First-principles data

monoclinic GePBr (C2) was studied in DFT (PBE) (remark: doubtful), where its density of states within about 0.4 eV of the Fermi energy equals 0.112 states/eV per atom.
Within DFT (PBE), orthorhombic K4Sb3 (Cmcm) is found to have a density of states within about 0.4 eV of the Fermi energy of 0.338 states/eV per atom.